Computed values

## Ruddlesden–Popper TiLaKO4
DFT (r2SCAN) results
net magnetization: 0.00 μB/atom

## Si2N3H [Cmc2_1, orthorhombic]
r²SCAN+rVV10 results
net magnetization: 0.00 μB/atom

## K2SiTe3 [C2/m]
DFT (r2SCAN) results
net magnetization: 0.00 μB/atom

## DyLaSi [Pnma, orthorhombic]
DFT (r2SCAN) results
remark: 4f moments left out
net magnetization: 0.60 μB/atom

## CuK3O2 [I4/mmm, tetragonal]
r²SCAN+rVV10 results
net magnetization: 0.00 μB/atom

## ThRu6P4 [P-6m2]
DFT (r2SCAN) results
net magnetization: 0.00 μB/atom

## elpasolite ScNaCs2Br6
DFT (r2SCAN) results
net magnetization: 0.00 μB/atom

## Ruddlesden-Popper Sr2HfO4 [I4/mmm]
DFT (r2SCAN) results
net magnetization: 0.00 μB/atom